DFT results

DFT (r2SCAN) run on ZnS in F-43m, perfect screw dislocation, Burgers vector 1/2⟨110⟩, line along ⟨110⟩, core structure: shuffle set, in the middle of a six-membered ring, dipole array with cores 19 Å apart (remark: not checked against measurements) finished: shortest Zn-S bond (at the core) = 2.28 Å, longest Zn-S bond (at the core) = 2.53 Å